{"compound": "stannite Cu2BeSnS4", "system": "hole transport", "method": "r²SCAN + SOC", "remark": "The undoped crystal's own electrons and holes change the coefficient by 10 μV/K or more up to 10¹⁹ per cm³ at 600 K and up to 10²⁰ at 900 K, and the second set's often at heavier doping and lower temperature too. Those values, of which some even have their sign reversed, hang on the gap, and on giving electrons and holes the same relaxation time. r2SCAN usually makes a gap too narrow. HSE06 gives these bands a gap of 1.16 eV", "Seebeck coefficient at 900 K (doping 1e+18 per cm³) [μV/K]": -118, "Seebeck coefficient at 900 K (doping 1e+19 per cm³) [μV/K]": -2, "Seebeck coefficient at 900 K (doping 1e+20 per cm³) [μV/K]": 302, "Seebeck coefficient at 900 K (doping 1e+21 per cm³) [μV/K]": 169}
{"compound": "La2Bi2Ti3O12", "space_group": "I4/mmm", "system": "hole transport", "method": "r²SCAN + SOC", "Seebeck coefficient at 900 K (doping 1e+18 per cm³) [μV/K]": 846, "Seebeck coefficient at 900 K (doping 1e+19 per cm³) [μV/K]": 648, "Seebeck coefficient at 900 K (doping 1e+20 per cm³) [μV/K]": 450, "Seebeck coefficient at 900 K (doping 1e+21 per cm³) [μV/K]": 254}
{"compound": "BaNi2P4", "space_group": "Immm", "system": "hole transport", "method": "HSE06 + SOC", "Seebeck coefficient at 900 K (doping 1e+18 per cm³) [μV/K]": 18, "Seebeck coefficient at 900 K (doping 1e+19 per cm³) [μV/K]": 18, "Seebeck coefficient at 900 K (doping 1e+20 per cm³) [μV/K]": 18, "Seebeck coefficient at 900 K (doping 1e+21 per cm³) [μV/K]": 18}
{"compound": "TiGeTe6", "space_group": "C2/m", "system": "hole transport", "method": "HSE06 + SOC", "Seebeck coefficient at 900 K (doping 1e+18 per cm³) [μV/K]": 27, "Seebeck coefficient at 900 K (doping 1e+19 per cm³) [μV/K]": 204, "Seebeck coefficient at 900 K (doping 1e+20 per cm³) [μV/K]": 220, "Seebeck coefficient at 900 K (doping 1e+21 per cm³) [μV/K]": 44}
{"compound": "Na2C2O4", "space_group": "P21/c", "system": "hole transport", "method": "HSE06 + SOC", "Seebeck coefficient at 900 K (doping 1e+18 per cm³) [μV/K]": 863, "Seebeck coefficient at 900 K (doping 1e+19 per cm³) [μV/K]": 665, "Seebeck coefficient at 900 K (doping 1e+20 per cm³) [μV/K]": 466, "Seebeck coefficient at 900 K (doping 1e+21 per cm³) [μV/K]": 266}
{"compound": "Ba3WO6", "space_group": "P-1", "system": "free carriers (electrons)", "method": "r²SCAN + SOC", "Seebeck coefficient at 900 K (doping 1e+18 per cm³) [μV/K]": -715, "Seebeck coefficient at 900 K (doping 1e+19 per cm³) [μV/K]": -517, "Seebeck coefficient at 900 K (doping 1e+20 per cm³) [μV/K]": -321, "Seebeck coefficient at 900 K (doping 1e+21 per cm³) [μV/K]": -138}
{"compound": "BaO2", "space_group": "Cmce", "system": "holes", "method": "r²SCAN + SOC", "remark": "The holes are so heavy that they may hop rather than move in bands, which the calculation assumes", "Seebeck coefficient at 900 K (doping 1e+18 per cm³) [μV/K]": 809, "Seebeck coefficient at 900 K (doping 1e+19 per cm³) [μV/K]": 611, "Seebeck coefficient at 900 K (doping 1e+20 per cm³) [μV/K]": 413, "Seebeck coefficient at 900 K (doping 1e+21 per cm³) [μV/K]": 216}
{"compound": "P2TeSe6", "space_group": "R3", "system": "hole transport", "method": "r²SCAN + SOC", "remark": "The undoped crystal's own electrons and holes change the coefficient by 10 μV/K or more up to 10¹⁸ per cm³ at 900 K, and the second set's often at heavier doping and lower temperature too. Those values hang on the gap, and on giving electrons and holes the same relaxation time. r2SCAN usually makes a gap too narrow. HSE06 gives these bands a gap of 1.58 eV", "Seebeck coefficient at 900 K (doping 1e+18 per cm³) [μV/K]": 721, "Seebeck coefficient at 900 K (doping 1e+19 per cm³) [μV/K]": 565, "Seebeck coefficient at 900 K (doping 1e+20 per cm³) [μV/K]": 368, "Seebeck coefficient at 900 K (doping 1e+21 per cm³) [μV/K]": 168}
{"compound": "Rh2(SO4)3", "space_group": "R-3", "system": "free carriers (electrons)", "method": "r²SCAN + SOC", "remark": "The electrons are so heavy that they may hop rather than move in bands, which the calculation assumes", "Seebeck coefficient at 900 K (doping 1e+18 per cm³) [μV/K]": -817, "Seebeck coefficient at 900 K (doping 1e+19 per cm³) [μV/K]": -619, "Seebeck coefficient at 900 K (doping 1e+20 per cm³) [μV/K]": -420, "Seebeck coefficient at 900 K (doping 1e+21 per cm³) [μV/K]": -220}
{"compound": "Cs3Ta(O2)4", "space_group": "I-42m", "system": "free carriers (electrons)", "method": "r²SCAN + SOC", "Seebeck coefficient at 900 K (doping 1e+18 per cm³) [μV/K]": -737, "Seebeck coefficient at 900 K (doping 1e+19 per cm³) [μV/K]": -539, "Seebeck coefficient at 900 K (doping 1e+20 per cm³) [μV/K]": -341, "Seebeck coefficient at 900 K (doping 1e+21 per cm³) [μV/K]": -153}
{"compound": "AuInSe2", "space_group": "I-42m", "system": "free carriers (electrons)", "method": "HSE06 + SOC", "Seebeck coefficient at 900 K (doping 1e+18 per cm³) [μV/K]": -570, "Seebeck coefficient at 900 K (doping 1e+19 per cm³) [μV/K]": -376, "Seebeck coefficient at 900 K (doping 1e+20 per cm³) [μV/K]": -208, "Seebeck coefficient at 900 K (doping 1e+21 per cm³) [μV/K]": -88}
{"compound": "Th2O(PO4)2", "space_group": "Cmce", "system": "holes", "method": "HSE06 + SOC", "Seebeck coefficient at 900 K (doping 1e+18 per cm³) [μV/K]": 781, "Seebeck coefficient at 900 K (doping 1e+19 per cm³) [μV/K]": 583, "Seebeck coefficient at 900 K (doping 1e+20 per cm³) [μV/K]": 385, "Seebeck coefficient at 900 K (doping 1e+21 per cm³) [μV/K]": 194}
{"compound": "LiYF4", "space_group": "I41/a", "system": "free carriers (electrons)", "method": "r²SCAN + SOC", "remark": "The electrons are so heavy that they may hop rather than move in bands, which the calculation assumes", "Seebeck coefficient at 900 K (doping 1e+18 per cm³) [μV/K]": -916, "Seebeck coefficient at 900 K (doping 1e+19 per cm³) [μV/K]": -718, "Seebeck coefficient at 900 K (doping 1e+20 per cm³) [μV/K]": -520, "Seebeck coefficient at 900 K (doping 1e+21 per cm³) [μV/K]": -322}
{"compound": "CaBi2HfO6", "space_group": "R3", "system": "free carriers (electrons)", "method": "HSE06 + SOC", "Seebeck coefficient at 900 K (doping 1e+18 per cm³) [μV/K]": -705, "Seebeck coefficient at 900 K (doping 1e+19 per cm³) [μV/K]": -506, "Seebeck coefficient at 900 K (doping 1e+20 per cm³) [μV/K]": -310, "Seebeck coefficient at 900 K (doping 1e+21 per cm³) [μV/K]": -126}
{"compound": "WO3", "space_group": "P212121", "system": "hole transport", "method": "r²SCAN + SOC", "Seebeck coefficient at 900 K (doping 1e+18 per cm³) [μV/K]": 851, "Seebeck coefficient at 900 K (doping 1e+19 per cm³) [μV/K]": 653, "Seebeck coefficient at 900 K (doping 1e+20 per cm³) [μV/K]": 455, "Seebeck coefficient at 900 K (doping 1e+21 per cm³) [μV/K]": 260}
{"compound": "LiMg(NH3)2(BH4)3", "space_group": "P63/m", "system": "hole transport", "method": "HSE06 + SOC", "remark": "The holes are so heavy that they may hop rather than move in bands, which the calculation assumes", "Seebeck coefficient at 900 K (doping 1e+18 per cm³) [μV/K]": 856, "Seebeck coefficient at 900 K (doping 1e+19 per cm³) [μV/K]": 658, "Seebeck coefficient at 900 K (doping 1e+20 per cm³) [μV/K]": 460, "Seebeck coefficient at 900 K (doping 1e+21 per cm³) [μV/K]": 264}
{"compound": "LiSr2Si3", "space_group": "Fddd", "system": "free carriers (electrons)", "method": "r²SCAN + SOC", "remark": "The undoped crystal's own electrons and holes change the coefficient by 10 μV/K or more up to 10²⁰ per cm³ at 300 K, up to 10²⁰ at 600 K and up to 10²¹ at 900 K, and the second set's often at heavier doping and lower temperature too. Those values, of which some even have their sign reversed, hang on the gap, and on giving electrons and holes the same relaxation time. r2SCAN usually makes a gap too narrow. HSE06 gives these bands no gap", "Seebeck coefficient at 900 K (doping 1e+18 per cm³) [μV/K]": -46, "Seebeck coefficient at 900 K (doping 1e+19 per cm³) [μV/K]": -49, "Seebeck coefficient at 900 K (doping 1e+20 per cm³) [μV/K]": -71, "Seebeck coefficient at 900 K (doping 1e+21 per cm³) [μV/K]": -131}
{"compound": "IrBr3", "space_group": "C2/m", "system": "hole transport", "method": "HSE06 + SOC", "Seebeck coefficient at 900 K (doping 1e+18 per cm³) [μV/K]": 797, "Seebeck coefficient at 900 K (doping 1e+19 per cm³) [μV/K]": 598, "Seebeck coefficient at 900 K (doping 1e+20 per cm³) [μV/K]": 400, "Seebeck coefficient at 900 K (doping 1e+21 per cm³) [μV/K]": 200}
{"compound": "TiRhAs", "space_group": "Pnma", "system": "hole transport", "method": "r²SCAN + SOC", "remark": "The undoped crystal's own electrons and holes change the coefficient by 10 μV/K or more up to 10²¹ per cm³ at 300 K, up to 10²¹ at 600 K and up to 10²¹ at 900 K, and the second set's often at heavier doping and lower temperature too. Those values hang on the overlap, and on giving electrons and holes the same relaxation time. r2SCAN can close a real gap. HSE06 gives these bands no gap", "Seebeck coefficient at 900 K (doping 1e+18 per cm³) [μV/K]": 14, "Seebeck coefficient at 900 K (doping 1e+19 per cm³) [μV/K]": 15, "Seebeck coefficient at 900 K (doping 1e+20 per cm³) [μV/K]": 19, "Seebeck coefficient at 900 K (doping 1e+21 per cm³) [μV/K]": 51}
{"compound": "NdPdAs", "space_group": "P63/mmc", "system": "free carriers (electrons)", "method": "r²SCAN + SOC", "remark": "The undoped crystal's own electrons and holes change the coefficient by 10 μV/K or more up to 10²¹ per cm³ at 300 K, up to 10²¹ at 600 K and up to 10²¹ at 900 K, and the second set's often at heavier doping and lower temperature too. Those values hang on the overlap, and on giving electrons and holes the same relaxation time. r2SCAN can close a real gap. In the DFT code and without spin-orbit coupling, HSE06 gives these bands no gap", "Seebeck coefficient at 900 K (doping 1e+18 per cm³) [μV/K]": -15, "Seebeck coefficient at 900 K (doping 1e+19 per cm³) [μV/K]": -15, "Seebeck coefficient at 900 K (doping 1e+20 per cm³) [μV/K]": -18, "Seebeck coefficient at 900 K (doping 1e+21 per cm³) [μV/K]": -39}
{"compound": "GeP3", "space_group": "R-3m", "system": "hole transport", "method": "r²SCAN + SOC", "remark": "The undoped crystal's own electrons and holes change the coefficient by 10 μV/K or more up to 10²¹ per cm³ at 300 K, up to 10²¹ at 600 K and up to 10²¹ at 900 K, and the second set's often at heavier doping and lower temperature too. Those values hang on the overlap, and on giving electrons and holes the same relaxation time. r2SCAN can close a real gap. HSE06 gives these bands no gap", "Seebeck coefficient at 900 K (doping 1e+18 per cm³) [μV/K]": 9, "Seebeck coefficient at 900 K (doping 1e+19 per cm³) [μV/K]": 9, "Seebeck coefficient at 900 K (doping 1e+20 per cm³) [μV/K]": 9, "Seebeck coefficient at 900 K (doping 1e+21 per cm³) [μV/K]": 8}
{"compound": "Ga2GeO5", "space_group": "Cmcm", "system": "free carriers (electrons)", "method": "r²SCAN + SOC", "Seebeck coefficient at 900 K (doping 1e+18 per cm³) [μV/K]": -474, "Seebeck coefficient at 900 K (doping 1e+19 per cm³) [μV/K]": -280, "Seebeck coefficient at 900 K (doping 1e+20 per cm³) [μV/K]": -112}
{"compound": "Ca2NF", "space_group": "Fd-3m", "system": "free carriers (electrons)", "method": "r²SCAN + SOC", "Seebeck coefficient at 900 K (doping 1e+18 per cm³) [μV/K]": -554, "Seebeck coefficient at 900 K (doping 1e+19 per cm³) [μV/K]": -357, "Seebeck coefficient at 900 K (doping 1e+20 per cm³) [μV/K]": -176, "Seebeck coefficient at 900 K (doping 1e+21 per cm³) [μV/K]": -93}
{"compound": "SrTa2N4", "space_group": "Cmcm", "system": "electrons", "method": "HSE06 + SOC", "Seebeck coefficient at 900 K (doping 1e+18 per cm³) [μV/K]": -541, "Seebeck coefficient at 900 K (doping 1e+19 per cm³) [μV/K]": -351, "Seebeck coefficient at 900 K (doping 1e+20 per cm³) [μV/K]": -168}